DFT-HSE06 predicts that interstitial hydrogen near the interface of SiO2 with Si0.5Ge0.5(001) pseudomorphically strained to Si (8.6 Å into the Si0.5Ge0.5 from interface 1, bonded to 1 Ge + 1 Si at charge +1, bonded to 1 Si at charge -1) (remark: one site in one model; one charge is only metastable; includes a wider rearrangement of the stack; this method missed its lab check) has a transition level above valence band of Si0.5Ge0.5 (0/-1) of -0.05 eV, a transition level below conduction band of Si0.5Ge0.5 (0/-1) of 0.79 eV, a transition level above valence band of amorphous SiO2 (0/-1) of 3.92 eV and a transition level below conduction band of amorphous SiO2 (0/-1) of 3.55 eV. HISS gives P on Ge's site with added H near the interface of pseudomorphic Si0.5Ge0.5 on Si(001) (3.5 Å into the Si0.5Ge0.5 from interface 1) (remark: one site in one model; the passivant doesn't stay bonded at the defect; the same calculation in HSE06 missed its lab check) a transition level above valence band of Si0.5Ge0.5 (+2/0) of 0.00 eV.